{"formula": "InGeI3", "sg": "Cmcm", "case": "(1 1 0) surface, d_slab = 12.4 Å", "xc": "DFT-HSE06", "mean distance to the nearest neighbour [Å]": 2.956, "distance between the film's outermost nuclei [Å]": 11.31, "shortest distance between two atoms [Å]": 2.707}
{"formula": "Pt5Ag6", "sg": "C2/m", "case": "(1 0 0) surface, d_slab = 9.1 Å", "xc": "DFT-r2SCAN", "mean distance to the nearest neighbour [Å]": 2.744, "distance between the film's outermost nuclei [Å]": 8.097, "shortest distance between two atoms [Å]": 2.720}
{"formula": "rutile-type silicon(IV) oxide", "case": "(1 1 0) surface, d_slab = 8.9 Å", "xc": "DFT-HSE06", "mean distance to the nearest neighbour [Å]": 1.725, "distance between the film's outermost nuclei [Å]": 8.214, "shortest distance between two atoms [Å]": 1.663}
{"formula": "Mo2STe3", "sg": "Pmn21", "case": "sheet, 2 layers", "xc": "r²SCAN+rVV10", "mean distance to the nearest neighbour [Å]": 2.565, "height between the outermost atoms [Å]": 10.77, "mean spacing of the layers [Å]": 7.036}
{"formula": "LaPdGa2Si", "sg": "Imm2", "case": "(1 0 0) surface, d_slab = 12.5 Å", "xc": "DFT-r2SCAN", "mean distance to the nearest neighbour [Å]": 2.633, "distance between the film's outermost nuclei [Å]": 10.94, "shortest distance between two atoms [Å]": 2.427}
{"formula": "CaPtGe", "sg": "Imm2", "case": "(1 0 0) surface, d_slab = 6.5 Å", "xc": "DFT-r2SCAN", "mean distance to the nearest neighbour [Å]": 2.669, "distance between the film's outermost nuclei [Å]": 4.458, "shortest distance between two atoms [Å]": 2.448}
{"formula": "Ni2Zn2Ge", "case": "(10-10) film, about 14 Å thick (on the ordered crystal's own axes), with Pt for the outermost Ni", "xc": "DFT-PBEsol", "mean distance to the nearest neighbour [Å]": 2.392, "height between the outermost atoms [Å]": 12.64, "distance from a replaced site to the nearest atom of the rest of the film [Å]": 2.376}
{"formula": "LaRh2Si2", "sg": "I4/mmm", "case": "(100) surface, 8.2 Å film", "xc": "DFT-r2SCAN", "mean distance to the nearest neighbour [Å]": 2.490, "distance between the film's outermost nuclei [Å]": 6.726, "shortest distance between two atoms [Å]": 2.309}
{"formula": "W5Ag2", "sg": "C2/m", "case": "(1 1 0) surface, d_slab = 13.1 Å", "xc": "DFT-r2SCAN", "mean distance to the nearest neighbour [Å]": 2.614, "distance between the film's outermost nuclei [Å]": 11.92, "shortest distance between two atoms [Å]": 2.458}
{"formula": "ScGaAl", "sg": "Pnma", "case": "(0 0 1) surface, d_slab = 7.9 Å", "xc": "DFT-r2SCAN", "mean distance to the nearest neighbour [Å]": 2.650, "distance between the film's outermost nuclei [Å]": 6.640, "shortest distance between two atoms [Å]": 2.548}
{"formula": "BaPdSn3", "case": "film with its surfaces parallel to the (100) planes, approximately 10 Å thick, with Pt on the outermost Pd sites", "xc": "DFT-PBEsol", "mean distance to the nearest neighbour [Å]": 2.826, "height between the outermost atoms [Å]": 7.635, "distance from a replaced site to the nearest atom of the rest of the film [Å]": 2.578}
{"formula": "V8Ir", "sg": "I4/mmm", "case": "(1 1 0) surface, d_slab = 6.3 Å", "xc": "DFT-r2SCAN", "mean distance to the nearest neighbour [Å]": 2.538, "distance between the film's outermost nuclei [Å]": 4.259, "shortest distance between two atoms [Å]": 2.513}
{"formula": "IrTe5", "sg": "C2/m", "case": "(0 1 0) surface, d_slab = 6.1 Å", "xc": "DFT-r2SCAN", "mean distance to the nearest neighbour [Å]": 2.681, "distance between the film's outermost nuclei [Å]": 4.105, "shortest distance between two atoms [Å]": 2.533}
{"formula": "Pt2Al", "case": "film with its surfaces parallel to the (100) planes, approximately 11 Å thick, with Au on the outermost Pt sites", "xc": "DFT-PBEsol", "mean distance to the nearest neighbour [Å]": 2.562, "height between the outermost atoms [Å]": 10.13, "distance from a replaced site to the nearest atom of the rest of the film [Å]": 2.694}
{"formula": "In3Se2S2", "sg": "C2/m", "case": "(1 1 0) surface, d_slab = 14.8 Å", "xc": "DFT-r2SCAN", "mean distance to the nearest neighbour [Å]": 2.593, "distance between the film's outermost nuclei [Å]": 13.87, "shortest distance between two atoms [Å]": 2.452}
{"formula": "TaNbMnB4", "sg": "Imm2", "case": "(010) surface, 4.8 Å film", "xc": "DFT-PBEsol", "mean distance to the nearest neighbour [Å]": 1.977, "distance between the film's outermost nuclei [Å]": 3.218, "shortest distance between two atoms [Å]": 1.745}
{"formula": "ZrNiSi", "sg": "P4/nmm", "case": "(0 0 1) surface, d_slab = 19.0 Å", "xc": "DFT-r2SCAN", "mean distance to the nearest neighbour [Å]": 2.490, "distance between the film's outermost nuclei [Å]": 16.61, "shortest distance between two atoms [Å]": 2.367}
{"formula": "NbCu2", "sg": "P63/mmc", "case": "(10-10) surface, d_slab = 4.2 Å", "xc": "DFT-r2SCAN", "mean distance to the nearest neighbour [Å]": 2.417, "distance between the film's outermost nuclei [Å]": 2.696, "shortest distance between two atoms [Å]": 2.403}
{"formula": "Zr6Mn7", "sg": "R-3m", "case": "(10-11) surface, 4.2 Å film", "xc": "DFT-PBEsol", "mean distance to the nearest neighbour [Å]": 2.365, "distance between the film's outermost nuclei [Å]": 3.864, "shortest distance between two atoms [Å]": 2.087}
{"formula": "Ca3PtAl3Sn2", "sg": "P-62m", "case": "(10-10) surface, d_slab = 6.3 Å", "xc": "DFT-r2SCAN", "mean distance to the nearest neighbour [Å]": 2.814, "distance between the film's outermost nuclei [Å]": 5.155, "shortest distance between two atoms [Å]": 2.628}
{"formula": "HfAgZn", "sg": "P-6m2", "case": "(11-20) surface, d_slab = 4.5 Å", "xc": "DFT-PBEsol", "mean distance to the nearest neighbour [Å]": 2.845, "distance between the film's outermost nuclei [Å]": 3.228, "shortest distance between two atoms [Å]": 2.827}
{"formula": "Rh4CuAl5", "sg": "P4/mmm", "case": "(1 0 1) surface, d_slab = 11.6 Å", "xc": "DFT-r2SCAN", "mean distance to the nearest neighbour [Å]": 2.502, "distance between the film's outermost nuclei [Å]": 10.96, "shortest distance between two atoms [Å]": 2.430}
{"formula": "Ti2Nb2C3N", "sg": "R-3m", "case": "(11-20) surface, d_slab = 7.7 Å", "xc": "DFT-r2SCAN", "mean distance to the nearest neighbour [Å]": 2.085, "distance between the film's outermost nuclei [Å]": 6.355, "shortest distance between two atoms [Å]": 1.998}
{"formula": "Cu2HgSnS4", "sg": "Pmn21", "case": "(1 1 0) surface, d_slab = 10.1 Å", "xc": "DFT-r2SCAN", "mean distance to the nearest neighbour [Å]": 2.295, "distance between the film's outermost nuclei [Å]": 9.464, "shortest distance between two atoms [Å]": 2.197}